Calculated properties

1. GeSi7C2 (space group R3m), at 2 GPa: HSE12s density of states N(E) averaged over approximately EF ± 0.2 eV 0.048 states/eV per atom
2. S4Se2TiV2 (space group P-3m1, #164): vdW-DF density of states N(E) averaged over approximately EF ± 0.2 eV 0.430 states/eV per atom, spin polarization P close to the Fermi level 71.89 %, largest atomic spin magnetic moment 1.282 μB
3. intermetallic NbNiCuAl (space group F-43m, #216): TPSS density of states N(E) averaged over approximately EF ± 0.2 eV 0.579 states/eV per atom, Fermi-surface average of vF 3.803 10⁵ m/s
4. ScZrSi2Bi2 (space group P4mm): HSE06 density of states N(E) averaged over approximately EF ± 0.2 eV 0.384 states/eV per atom, modulus of rigidity (Hill average) 64.02 GPa, E_Hill 153.6 GPa, single-crystal elastic constant C11 164.3 GPa, single-crystal elastic constant C12 50.32 GPa, single-crystal elastic constant C13 50.29 GPa